first transition state in the aqueous cleavage of the Si-N bond of Si(OH)3-N(SiH3)2 (a cluster model of silicon nitride) by HF with HCl, 3 further explicit waters, etchant at 1 mol/L, its parts already together, associative path; at this point: Si-F forms and H transfer
functional: B3LYP-D4/C-PCM
Si–N(leaving group) distance: 1.879 Å
imaginary frequency magnitude: 190 cm-1
Si-F distance (forming bond): 2.370 Å
angle between the incoming and leaving groups at the reaction center: 172 degrees

third intermediate in the aqueous cleavage of the Si-N bond of Si(NH2)F2-NHSiH3 (a cluster model of silicon nitride) by HF, 3 further explicit waters, etchant at 1 mol/L, associative path; at this point: adduct
functional: B3LYP-D4/C-PCM
Si–N(leaving group) distance: 1.943 Å
silicon–oxygen distance in the new bond: 1.734 Å
angle of the new bond relative to the bond to the leaving group: 92 degrees

TS3 of the aqueous Si(NHSiH3)2(OH)-NHSiH3 + H2O reaction assisted by H2SO4 (Si–N cleavage, cluster model of SiN_x), 3 further explicit waters, etchant at 1 mol/L, its parts already together, associative path; at this point: 2 H transfers
functional: B3LYP-D4/C-PCM
Si–N(leaving group) distance: 1.872 Å
imaginary frequency magnitude: 438 cm-1

silicon nitride cluster model Si(NH2)(OH)2-NH2 at the first transition state of its H3PO4-facilitated Si–N hydrolysis in water, 3 further explicit waters, etchant at 1 mol/L, associative path; at this point: Si-O forms
functional: B3LYP-D4/C-PCM
Si–N(leaving group) distance: 1.885 Å
imaginary frequency magnitude: 125 cm-1
Si-O distance (forming bond): 2.380 Å
angle between the incoming and leaving groups at the reaction center: 176 degrees

gaseous Si(NMe2)3(OiPr)
functional: PBE0-D3(BJ)
r(Si-N) between the central atom and the ligand: 1.718 Å
r(Si-O) between the central atom and the ligand: 1.646 Å
IAO partial charge of the central Si atom: 1.56 e
central-atom Si charge from Bader charge analysis: 3.18 e

transition state of the gas-phase reaction Ru(cyclo[CHCHCHCHN])(EtCp) + Si(NH2)4 → Ru(EtCp)(NH2) + Si(NH2)3(cyclo[NCHCHCHCH]), singlet path, step 1 of 2; second reactant: a molecular model of an amino group; surface modeled: silicon nitride
functional: ωB97X-D3(BJ)
Si–N distance (bond formed in the reaction): 3.48 Å
Mayer bond order of the Si–N bond formed in the reaction: 0.00

the third transition state in the aqueous cleavage of the Si-N bond of Si(OH)3-NHSi(CH3)3 (a cluster model of SiCN) by F⁻, 3 further explicit waters, etchant at 1 mol/L, associative path; at this point: H transfer
functional: B3LYP-D4/C-PCM
Si–N(leaving group) distance: 2.015 Å
imaginary frequency magnitude: 772 cm-1

gas-phase reaction Si(CH3)3(NHSi(CH3)3) + SiH3OH → Si(CH3)3(OSiH3) + Si(CH3)3(NH2), second reactant: a molecular model of a lone silanol, in its smallest model; surface modeled: silica
functional: ωB97X-D3(BJ)
r(Si–N) of the reacting bond in the first reactant: 1.73 Å
Si-N Mayer BO (reacting bond, reactant 1): 1.08
Hirshfeld charge q(Si) at the first reactant's reaction site: 0.42 e
d(H–O) of the reacting bond in the second reactant: 0.96 Å
Mayer bond order of the reacting H-O bond in the second reactant: 0.94

fifth transition state in the aqueous cleavage of the Si-N bond of Si(NH2)3-NHSiH3 (a cluster model of silicon nitride) by OH⁻ with N(CH3)4⁺, 3 further explicit waters, etchant at 1 mol/L, its parts already together, associative path; at this point: Si-N breaks
functional: B3LYP-D4/C-PCM
Si–N(leaving group) distance: 2.699 Å
imaginary frequency magnitude: 52 cm-1

the first intermediate in the aqueous cleavage of the Si-N bond of Si(NH2)2F-NHSiH3 (a cluster model of silicon nitride) by NH2O⁻, 3 further explicit waters, etchant at 1 mol/L, associative path; at this point: adduct
functional: B3LYP-D4/C-PCM
Si–N(leaving group) distance: 1.754 Å
silicon–oxygen distance in the new bond: 1.775 Å
angle of the new bond relative to the bond to the leaving group: 95 degrees

reactant complex of the gas-phase reaction Hf(N(CH3)2)4 + cyclo[NHSiH2NHSiH2] → Hf(NHSiH2NHSiH2N(CH3)2)(N(CH3)2)3, singlet; second reactant: a molecular model of a silazane ring of two Si; surface modeled: silicon nitride
functional: ωB97X-D3(BJ)
Si–N distance (bond formed in the reaction): 1.82 Å
Mayer bond order of the Si–N bond formed in the reaction: 0.82

third transition state for Si–N bond breaking in silicon nitride wet etching by aqueous H2F3⁻ (cluster model Si(NHSiH3)2F-NHSiH3), 3 further explicit waters, etchant at 1 mol/L, associative path; at this point: Si-N breaks
functional: B3LYP-D4/C-PCM
Si–N(leaving group) distance: 2.556 Å
imaginary frequency magnitude: 138 cm-1

third intermediate in the aqueous cleavage of the Si-N bond of Si(NH2)3-NH2 (a cluster model of silicon nitride) by HF with H3PO4, 3 further explicit waters, etchant at 1 mol/L, its parts already together, associative path; at this point: adduct
functional: B3LYP-D4/C-PCM
Si–N(leaving group) distance: 1.996 Å

third intermediate in the aqueous cleavage of the Si-N bond of Si(NH2)2(OH)-NHSiH3 (a cluster model of silicon nitride) by HF2⁻, 3 further explicit waters, etchant at 1 mol/L, associative path; at this point: adduct
functional: B3LYP-D4/C-PCM
Si–N(leaving group) distance: 2.006 Å
silicon–fluorine distance in the new bond: 1.719 Å
angle of the new bond relative to the bond to the leaving group: 177 degrees

first transition state in the aqueous cleavage of the Si-N bond of Si(NH2)3-NHSiF3 (a cluster model of silicon nitride) by HF with H3O⁺, 3 further explicit waters, etchant at 1 mol/L, its parts already together, associative path; at this point: Si-O forms and H transfer
functional: B3LYP-D4/C-PCM
Si–N(leaving group) distance: 1.747 Å
imaginary frequency magnitude: 84 cm-1
Si-O distance (forming bond): 2.479 Å
angle between the incoming and leaving groups at the reaction center: 176 degrees

the third intermediate in the aqueous cleavage of the Si-N bond of Si(NH2)2-NH in the ring Si(NH2)2NH(SiH2NH)2 (a cluster model of silicon nitride) by acid hydrolysis with H3O⁺, 3 further explicit waters, etchant at 1 mol/L, associative path; at this point: adduct
functional: B3LYP-D4/C-PCM
Si–N(leaving group) distance: 1.758 Å
silicon–oxygen distance in the new bond: 1.648 Å
angle of the new bond relative to the bond to the leaving group: 122 degrees